PET-MAD-S 1.6 (machine-learned potential) predicts that a nanosheet of ZrSnS₄ (+1.6% in-plane uniaxial strain perpendicular to the shortest lattice vector) has an E_strained − E_unstrained of 2.003 meV per atom and a uniaxial stress (tension positive) of 0.979 N/m.
PBE0 gives YScInN₃ (P3m1) (shear strain of +3% between the [112̄0] and [11̄00] directions) a computed minimum direct band gap of 3.839 eV.
GGA-PBEsol predicts that tetragonal rutile SnO₂ has a total energy with respect to the P6222 structure of -488.4 meV per atom.
GGA-PBEsol predicts that In₂Al₅As₅Sb₂ (Cm) (lattice parameters set to Ga₂Al₅As₅Sb₂ values) has an average distance from each atom to its closest neighbor of 2.482 Å and a mean distance d_avg of the 4 nearest atoms from the In site of 2.661 Å.
PBE+D3(BJ) gives Al₂SeS (P6̄m2) (ordered, space group P6̄m2, 33% unlike pairs) an average volume per atom of 23.0 Å^3/atom.
PET-OMat-S (machine-learned potential) gives In₂Ga₂AlN₅ (R3m) (+3% [112̄0] uniaxial strain, lateral dimensions fixed) an E_strained − E_unstrained of 7.874 meV per atom and a uniaxial normal stress (compression negative) of 7.982 GPa.
GGA-PBEsol predicts that HfGeSi₄N₈ (I4̄) has an average volume per atom of 10.7 Å^3/atom.
PET-OMAD-S (machine-learned potential) gives rock-salt TiN (Fm-3m) (+0.5% uniaxial strain along [111]) an E_strained − E_unstrained of 0.259 meV per atom and a uniaxial normal stress (compression negative) of 1.776 GPa.